Calculated properties

[transition-state theory on rev-vdW-DF2//r2SCAN+rVV10 (no better than guessing on published processes)] pristine TiN(100) compared to amorphous Si3N4 bearing NH2 (4.3 nm⁻²) and NH (4.3 nm⁻²), initial uptake of tricarbonyl(2,3-dimethylbutadiene)ruthenium after the inhibitor pyridine (100 Pa; a full layer wherever it stays), precursor supplied at 10 Pa (remark: this method missed its lab check on sticking probabilities; first steps on ideal surfaces, not a film's selectivity; one patch of a glass that a learned potential made; the slab has a lower form; this approach missed its lab check on selectivity; uptake on TiN(100) may be too low): base-10 logarithm of the TiN(100)-to-Si3N4 uptake rate ratio at 150 °C = -59.9, base-10 logarithm of the TiN(100)-to-Si3N4 uptake rate ratio at 250 °C = -49.0, base-10 logarithm of the TiN(100)-to-Si3N4 uptake rate ratio at 350 °C = -41.7